DFT results

* Ba$_4$KOSb$_3$ [No. 140], uniaxial [001] strain of -1%: DFT (PBE) strain energy 0.481 meV/atom, tension-positive uniaxial stress -0.394 GPa